Computed values

formula; space group; method; remark; energy of mixing from Sn6S5 and Sn6Se5 in the C2/m structure [meV/atom]
Sn6Se3S2; C2/m; PET-OMAD-S (machine-learned potential); doubtful: the cell and its end members may not have kept one structure; -4.576
S3Se2Sn6; C2, monoclinic; DFT-HSE06; doubtful: it includes the strain energy of another functional's geometry; 6.228